Simulation summary

We ran PET-OMat-S (machine-learned potential) on monoclinic CoPtNi2Si4 (Pm) (+2% biaxial strain in the (010) plane, other dimensions held) and found that its energy relative to the unstrained structure is 11.68 meV/atom and its mean biaxial stress (tension positive) is 6.928 GPa.
We ran mBJ on rhombohedral Sr3MgPtO6 (R-3c) (remark: doubtful) and found that its conduction-band effective mass is 3.38 mₑ.
When rhombohedral Zn2HfSnO6 (R3) is calculated with PBEsol, the unit-cell edge length a is 5.278 Å, the c is 14.20 Å, the density ρ is 7.617 g/cm^3, the mean NN distance is 1.998 Å, the shortest bond length from Sn to its first coordination sphere is 2.053 Å and the maximum first-shell bond length around tin is 2.093 Å.
When trigonal NbMo5N6 (P-3m1) is calculated with PBE, the cell volume per atom is 10 Å³/atom.
When cubic TaNiSi (F-43m) is calculated with PBE, the c44 is 74.28 GPa, the VRH Poisson's ratio is 0.331, the polycrystalline longitudinal sound velocity is 5.373 km/s, the polycrystalline shear wave velocity is 2.703 km/s and the Debye characteristic temperature from elastic data is 364.5 K.
When Pd3GaBiS2 (R-3m) (+3% biaxial strain in the (10-10) plane, other dimensions held) is calculated with SevenNet-l3i5 (machine-learned potential), the energy relative to the unstrained structure is 9.033 meV/atom and the mean biaxial stress (tension positive) is 2.252 GPa.
We ran optB88-vdW on L10 NiZn (+1% uniaxial strain along [110], other dimensions held) and found that its DOS near EF (about ±0.2 eV) is 0.310 states/eV per atom, its energy relative to the unstrained structure is 0.801 meV/atom and its uniaxial stress σ (positive in tension) is 2.039 GPa.
We ran LAK on monoclinic Pb3Ti2SnO9 (Pm) (+1.5% biaxial strain in the (001) plane) and found that its direction-averaged hole mass mh (harmonic mean) is 0.696 mₑ, its energy relative to the unstrained structure is 3.774 meV/atom and its mean biaxial stress (tension positive) is 3.083 GPa.
We ran PBEsol on orthorhombic Fe3NiB2 (Cmcm) (+2% biaxial strain in the (001) plane, other dimensions held) and found that its total magnetic moment per atom is 1.0 μ_B/atom.
We ran PBE+U on orthorhombic EuGe6C8 (Imm2) and found that its total magnetic moment per atom is 0.5 μ_B/atom.
We ran PBEsol on monoclinic YSc5GaN7 (Cm) (+1.6% biaxial strain in the (001) plane) and found that its cell volume per atom is 12 Å³/atom.
When W2SSe3 (P3m1) (-0.75% biaxial strain in the (0001) plane) is calculated with LDA, the cell volume per atom is 19 Å³/atom.
When a nanosheet of BN (+1% biaxial strain in its plane) is calculated with rev-vdW-DF2, the VBM depth below vacuum is 6.0 eV.
When half-Heusler VFeSb (on the lattice of NbFeSb) is calculated with LDA, the calculated electronic band gap is 0.3 eV.
When trigonal NbMo2ReS8 (P3m1) (-3% biaxial strain in the (0001) plane) is calculated with LDA (remark: doubtful), the largest atomic spin magnetic moment is 0.000 μ_B.
When monoclinic WSi3O8 (C2) (+1% uniaxial strain along [001]) is calculated with PBEsol, the cell volume per atom is 17 Å³/atom.
We ran HSE06 on trigonal TiSnS3Se (P3m1) (+2.4% biaxial strain in the (0001) plane, other dimensions held) (remark: doubtful: the step to a band edge, which was taken from another method's bands, may not hold here) and found that its calculated lowest direct bandgap is 1.003 eV.
We ran PBEsol on L10 FePd (P4/mmm) (remark: without LO-TO splitting) and found that its highest-frequency Γ mode without LO–TO splitting is 250 cm-1.
When trigonal TaWS2Se2 (P3m1) (-1.6% biaxial strain in the (0001) plane) is calculated with PBE+D3(BJ), the cell volume per atom is 19 Å³/atom.
We ran PBE on tetragonal Sr2ZrNbO6 (P4/mmm) (at 4 GPa) and found that its cell volume per atom is 14 Å³/atom.
We ran r2SCAN on trigonal ordered Sn0.5Si1.5Ge3Pb (P31m) and found that its cell volume per atom is 26 Å³/atom.
When Hg2SeTe (P3m1) (+1.2% uniaxial strain along [11-20]) is calculated with PBEsol, the energy relative to the unstrained structure is 0.442 meV/atom and the uniaxial stress σ (positive in tension) is 0.377 GPa.
We ran PET-OMat-S (machine-learned potential) on orthorhombic RuPdGe2 (Pmn2_1) (+1.5% biaxial strain in the (100) plane) and found that its energy relative to the unstrained structure is 4.725 meV/atom and its mean biaxial stress (tension positive) is 3.219 GPa.
In the lab, unstrained HgS (phase not stated) shows a bulk modulus of 68.6 GPa. We ran PBE on rock salt HgS (Fm-3m) (on the lattice of CdS) and found that its K0 is 81 GPa.
We ran optB88-vdW on Ge3Si5 (Cmm2) (at 6 GPa) and found that its cell volume per atom is 20 Å³/atom.
We ran PBE on rhombohedral AgAuCd2Bi2 (R3m) (+1% biaxial strain in the (0001) plane) and found that its unit-cell edge length a is 4.879 Å, its c is 23.27 Å, its density ρ is 9.838 g/cm^3, its mean NN distance is 2.943 Å, its shortest bond length from Au to its first coordination sphere is 2.937 Å and its maximum first-shell bond length around gold is 2.971 Å.
We ran HSE06 on orthorhombic TiGeSi2O8 (Immm) (+1% biaxial strain in the (100) plane) and found that its calculated electronic band gap is 3.5 eV.
When K3Ta2NbO9 (P4/mmm) (+2% biaxial strain in the (110) plane) is calculated with MACE-MPA-0 (machine-learned potential), the cell volume per atom is 14 Å³/atom.
Measurements on SiO2 (P3221) find a formation enthalpy of -910.7 kJ/mol (alpha quartz, single crystal, 298.15 K). When α-quartz SiO2 (P3221) is calculated with vdW-DF-C09 (remark: doubtful: it includes the strain energy of another functional's geometry), the formation energy from the elements is -2.8 eV/atom.
We ran PBEsol on TiSe2O6 (P21/c) (-3% biaxial strain in the (100) plane) and found that its calculated electronic band gap is 2.4 eV.
When rhombohedral BaFe2SnO6 (R3) is calculated with PBE, the largest atomic spin magnetic moment is 3.920 μ_B.
We ran r²SCAN+rVV10 on rhombohedral ordered InP0.5As0.5 (R3m) (+2.4% biaxial strain in the (0001) plane, other dimensions held) (remark: doubtful: it includes the strain energy of another functional's geometry) and found that its energy relative to the unstrained structure is 33.93 meV/atom.